Calculated properties

Compound  Symmetry  System  Functional  Remark  Smallest-magnitude principal value of the ⁶⁹Ga hyperfine tensor [MHz]  Intermediate-magnitude principal value of the ⁶⁹Ga hyperfine tensor [MHz]  ⁶⁹Ga principal hyperfine coupling constant (largest in magnitude) [MHz]
wurtzite GaN  P63mc  Fe on Ga's site next to Si on Ga's site, charge +1, spin 5/2, about C1 symmetry, nucleus: Ga with 4 N at 1.94 to 1.96 Å, 3.18 Å from the atom with the most spin  HSE06  the isotropic part lacks core polarization  4.62  5.35  8.19
beta-Ga2O3  C2/m  Ca_Ga–Fe_Ga complex, charge +1, spin 3/2, on the Ga site with 6 O at a mean 2.00 Å and the Ga site with 6 O at a mean 2.00 Å, about C1 symmetry, nucleus: Ga with 6 O at 1.91 to 2.11 Å, 3.06 Å from the atom with the most spin  HSE06  the ground state is unsure; the isotropic part lacks core polarization  5.37  5.82  8.34